Calculated properties

[rev-vdW-DF2] Ru(acac)3* → Ru(acac)2* + acac* on Ru(10-15), acac: acetylacetonate (remark: the barrier may be too low, as DFT didn't follow the whole path; the barrier may be far too high, as the path may not begin at the reactant's lowest pose): d(Ru–O) at the transition state for the bond being cleaved = 2.79 Å, imaginary frequency of the transition state (magnitude, rigid slab) = 95 1/cm, net charge on the adsorbate at the saddle point (Bader partitioning) = -1.65 e, zero-point energy contribution to the forward activation barrier = -0.09 eV